Crystal, Space group, System, Method, Result
trigonal NiCuRu4, "P3m1, No. 156", -, HSE06 hybrid DFT, computed band gap 0.0 eV
Nb2VW, P4/mmm, -, MACE-MPA-0 (machine-learned potential), formation energy 0.0 eV per atom
orthorhombic Re3TaTi, "Fmm2, No. 42", under 10 GPa, AM05, density of states within about 0.2 eV of the Fermi level 0.607 states/eV per atom
cubic VSrO3, "Pm-3m, No. 221", -, r2SCAN+SOC, net magnetic moment 0.2 μB per atom
WMoAs2Br2, P3m1, -2% biaxial strain in the (0001) plane, DSH, computed smallest direct gap 1.407 eV
SbSeBr, P3m1, P3m1 order with 25% unlike pairs, r2SCAN+D3(BJ), formation energy -0.4 eV per atom
tetragonal RhMo3V4, "P4/mmm, No. 123", -, r2SCAN meta-GGA, density of states within about 0.2 eV of the Fermi level 0.856 states/eV per atom
orthorhombic AlCuRu, "Imma, No. 74", uniaxially strained by +1% along [001], r2SCAN meta-GGA, longest distance from Ru to its first shell of neighbours 2.997 Å; mean transverse strain -0.272 %
tetragonal Ni8IrCoNb2, "P-4m2, No. 115", -, PET-OMat-S (machine-learned potential), volume 12 Å³ per atom
monoclinic Ag5LaSe4, "C2/m, No. 12", "+1.6% (100) biaxial strain, out-of-plane dimension fixed", r2SCAN meta-GGA, "energy relative to the unstrained cell 4.266 meV/atom; mean in-plane stress, positive in tension 1.733 GPa"
rhombohedral Ag2Co3Ti2, "R3m, No. 160", -, SevenNet-l3i5 (machine-learned potential), volume 15 Å³ per atom
BaSrFe2O6, P4/mmm, +2.25% shear strain between [001] and [100], r2SCAN meta-GGA, net magnetic moment 0.8 μB per atom
LiPbCoH6, P3m1, -, r2SCANh, computed smallest direct gap 3.101 eV
C10H5FN2, P-1, at 1.5 GPa, TASK, computed band gap 2.6 eV
rhombohedral Sc2S3, "R-3m, No. 166", -, r2SCAN+D3(BJ), median energy of the optical transitions 4.885 eV
monoclinic Ag5CuAs2S8, "C2, No. 5", under 2 GPa, BLYP, computed band gap 0.6 eV